Computed values

With r2SCAN+rVV10, we obtain for Zn3Al2Sn3As8 in I-43m a K0 of 66 GPa.

Calculations on Na4CaWN4 in Cm with DFT (r2SCAN) yield a net spin moment of 0.0 μB/atom.

With DFT (r2SCAN), we obtain for Sc6Hf4C8Bi in R-3m a ρ_calc of 7.54 g/cc, an E_hull (compound itself excluded from the hull) of 38 meV/atom, a cohesive energy of 6.76 eV/atom and a total density of states (TDOS) at EF of 0.24 per eV per atom.

Calculations on NiAs-type PtSn(20-21) with DFT (r2SCAN) yield a vacuum work function of 4.6 eV.